First-principles data

At the DFT (r2SCAN) level, Ba2Pd3AgGa4 (P-4m2) shows a spectral reflectance R(λ) at 450 nm of 55 %, a spectral reflectance R(λ) at 550 nm of 72 %, a spectral reflectance R(λ) at 633 nm of 68 % and a spectral reflectance R(λ) at 650 nm of 68 %. At the r2SCAN+rVV10 level, Np2LiRb3Se6 (C2/m) shows a largest on-site spin moment (sphere-integrated) of 3.05 μB.